Calculated properties

* LiMgPtSn in F-43m: r2SCAN optical absorption per unit volume of a small spherical particle in water between 400 and 700 nm 23 μm²/μm³, optical absorption per unit volume of a small spherical particle in water between 700 and 1350 nm 6.3 μm²/μm³